When the recoil ejection of HfCl from the surface of monoclinic HfO₂(-111), initially bare, with O replaced by 2 Cl at 3.1 per nm² (25.31 eV outward normal kick, whole HfCl moiety with shared ligands, anchored by 4 Hf-O, 1 Hf-Cl and 1 Cl-Hf bonds, Hf 2.33 Å below the highest atom, 1.31 nm² cell, 0 K, 1 trajectory) is calculated with r2SCAN molecular dynamics, the off-normal angle of the HfClO₂ trajectory as it gets clear of the surface is 39 °, the E_trans,∥(HfClO₂) on clearing the surface is 1.05 eV, the internal (rotational + vibrational) kinetic energy of the ejected HfClO₂ as it comes clear is 2.27 eV, the total kinetic energy of the slab atoms at the moment the HfClO₂ comes clear is 4.19 eV and the max atomic displacement (slab atoms, at the time of HfClO₂ escape) is 0.50 Å. We ran r2SCAN molecular dynamics on the recoil ejection of SiF(OH) from the surface of initially bare α-quartz SiO2(0001), closed by siloxane bridges, then modified (added HF: 3.5 per nm²) (kick along the outward normal to the group SiF(OH) as a whole, which has 2 Si-O bonds to the surface and whose Si lies 2.08 Å below the highest atom, 1.44 nm² cell at 0 K, one trajectory after a recoil of 19.79 eV) and found that its off-normal angle of the SiFO(OH) trajectory as it gets clear of the surface is 46 °, its E_trans,∥(SiFO(OH)) on clearing the surface is 0.35 eV, its internal (rotational + vibrational) kinetic energy of the ejected SiFO(OH) as it comes clear is 1.66 eV, its total kinetic energy of the slab atoms at the moment the SiFO(OH) comes clear is 4.01 eV and its max atomic displacement (slab atoms, at the time of SiFO(OH) escape) is 1.70 Å.